Calculated properties

SrTh2Pt3 (#63)
functional: DFT-PBE
enthalpy of formation: -1.1 eV atom⁻¹

Zn2GaSe3Br (#1)
functional: r2SCAN+rVV10
enthalpy of formation: -0.8 eV atom⁻¹